DFT results

Within r²SCAN, tetragonal VNa3O4 in I-42m (on the lattice of Ag3VO4) is found to have an average nearest-neighbor distance of 1.945 Å and an avg. NN distance at the Na site (4 neighbors) of 2.319 Å. monoclinic FeNaO2 in C2/m was studied in GGA-PBEsol (remark: doubtful), where its average nearest-neighbor distance equals 2.086 Å. Within GGA-PBEsol, YInGa2O6 in P-3m1 (on the lattice of ScInGa2O6) is found to have an average nearest-neighbor distance of 1.967 Å and an avg. NN distance at the Y site (6 neighbors) of 2.195 Å. An ultrathin sheet of ZrS2 (+4% uniaxial strain along a shortest lattice vector) was studied in r²SCAN, where its average nearest-neighbor distance equals 2.558 Å, its height difference Δz between the highest and lowest atoms equals 2.818 Å, its shortest Zr–X distance (X in the first shell) equals 2.558 Å, its maximum distance from Zr to its first-shell neighbors equals 2.597 Å and its in-plane lateral strain equals -0.792 %. Within GGA-PBE, hexagonal ordered NiSe0.5S0.5 in P-6m2 (+3% uniaxial strain along [1-100], other dimensions held) is found to have an average nearest-neighbor distance of 2.434 Å, a shortest S–X distance (X in the first shell) of 2.417 Å and a maximum distance from S to its first-shell neighbors of 2.494 Å. Within GGA-PBEsol, trigonal ordered Mg0.5Cd0.5S in P3m1 (-3% uniaxial strain along [11-20], other dimensions held) is found to have an average nearest-neighbor distance of 2.444 Å, a shortest Cd–X distance (X in the first shell) of 2.492 Å and a maximum distance from Cd to its first-shell neighbors of 2.504 Å. Within r²SCAN, monoclinic ordered PtSi0.25Ge0.75 in Pm (+3% biaxial strain in the (001) plane, other dimensions held) is found to have an average nearest-neighbor distance of 2.472 Å, a shortest Pt–X distance (X in the first shell) of 2.392 Å and a maximum distance from Pt to its first-shell neighbors of 3.131 Å. monoclinic ordered Ge0.5Si0.5O2 in Cc (+2% biaxial strain in the (100) plane, other dimensions held) was studied in r²SCAN, where its average nearest-neighbor distance equals 1.633 Å, its shortest O–X distance (X in the first shell) equals 1.601 Å and its maximum distance from O to its first-shell neighbors equals 1.743 Å. Within GGA-PBEsol, KYPdO3 in Imm2 (on the lattice of KYCuO3) is found to have an average nearest-neighbor distance of 2.065 Å and an avg. NN distance at the Pd site (4 neighbors) of 1.991 Å. Ni3Si in Pm-3m (+2% biaxial strain in the (001) plane, other dimensions held) was studied in GGA-PBEsol, where its average nearest-neighbor distance equals 2.472 Å, its shortest Ni–X distance (X in the first shell) equals 2.472 Å and its maximum distance from Ni to its first-shell neighbors equals 2.496 Å. Within GGA-PBE, orthorhombic PdPtSi2 in Pmc2_1 (+3.6% biaxial strain in the (010) plane, other dimensions held) is found to have an average nearest-neighbor distance of 2.472 Å, a shortest Pd–X distance (X in the first shell) of 2.498 Å and a maximum distance from Pd to its first-shell neighbors of 3.013 Å. A sheet of BiNbSe4 (+1.5% uniaxial strain in its plane, at right angles to a shortest lattice vector, other dimensions held) was studied in DFT-LDA, where its average nearest-neighbor distance equals 2.614 Å, its height difference Δz between the highest and lowest atoms equals 3.165 Å, its shortest Bi–X distance (X in the first shell) equals 2.842 Å and its maximum distance from Bi to its first-shell neighbors equals 2.857 Å.